1. BaCrF6 (R-3m), ε_biax = +0.5% in the (0001) plane: DFT (LDA) net magnetic moment 0.25 μB/atom
2. CoPt4Ni (P4/mmm), +0.75% uniaxial strain parallel to [100]: DFT-PBEsol net magnetic moment 0.67 μB/atom
3. CrNi5 (Cmmm), at the lattice parameters of WNi5: DFT-PBEsol net magnetic moment 0.27 μB/atom
4. HfCo2Cu (P4/mmm): r2SCAN+rVV10 net magnetic moment 0.22 μB/atom
5. VCrTi2Ta2C6 (C2): AM05 net magnetic moment 0.08 μB/atom
6. MnRhSb (F-43m): PBEsol+SOC net magnetic moment 1.12 μB/atom; vs lab value: saturation moment per atom 1.21 μB (C1_b half-Heusler)
7. Sc3CoPd2Ag3Zn3 (Imm2): HSE12s net magnetic moment 0.13 μB/atom
8. TiAg3 (P6_3/mmc): PBEsol+SOC net magnetic moment 0.23 μB/atom